Calculated properties

We ran DFT-r2SCAN on yttrium-doped HfO2 in the polar Pca2_1 phase, Y on 12.5% of cation sites with compensating V_O on 3.12% of O sites ((111) thin film under 0% epitaxial strain, equal biaxial, one Hf28Y4O62 SQS supercell, single-domain, Cartesian 1 along the longest lattice vector of the polar cell, 3 along +P with fluorite as the zero of polarization) (remark: not checked against measurements) and found that its elastic stiffness coefficient c44 (Voigt notation) is 78 GPa, its elastic stiffness coefficient c55 (Voigt notation) is 62 GPa and its elastic stiffness coefficient c66 (Voigt notation) is 103 GPa. We ran optB88-vdW//r2SCAN+rVV10 on the reaction [C4H7O]* + Mo(cht)(CO)3 → [C4H7O]Mo(cht)(CO)2* + CO (Mo(cht)(CO)3 = tricarbonyl(cycloheptatriene)molybdenum) at a full inhibitor layer of butanal (bound by butanal → C4H7O* + ½ H2; 5.6 per nm²) on bare TiN(100) slab (1.78 nm² surface unit cell) (remark: not checked against measurements; a spectator ligand has slipped on or left its metal) and found that its ΔE_TS (vs. separated reactants) is 2.29 eV, its reaction energy from the separated reactants to the adsorbed products is 1.85 eV and its reaction energy from the separated reactants to the separated products is 1.92 eV. We ran rev-vdW-DF2 on CO on β-Mo2N(001) with both Mo and N atoms in the terminating layer (remark: this method missed its lab check) and found that its chemisorption or physisorption energy (negative if bound) is -2.04 eV and its formation energy E_f with respect to gaseous CH4, H2O and H2 is 0.72 eV. When the reaction Rh(EtCp)* → Rh(cyclo[C(CHCH3)CHCHCHCH])* + H* on Rh(111) precovered with 3.0 I per nm² (1.01 nm² cell) is calculated with RPBE//rev-vdW-DF2 (remark: this method puts whole depositions too far uphill), the surface reaction energy ΔE, each adsorbate in its own cell is 0.49 eV.